Calculated properties

## cubic Fe3Ni [Fm-3m]
PET-OMat-S (machine-learned potential) results
remark: doubtful: the cell and its end members may not have kept one structure
alloy formation energy referenced to the Im-3m phases of iron and nickel: 12.28 meV per atom

## cubic FeNi3 [Fm-3m]
PET-OMat-S (machine-learned potential) results
remark: doubtful: the cell and its end members may not have kept one structure
alloy formation energy referenced to the Im-3m phases of iron and nickel: -32.56 meV per atom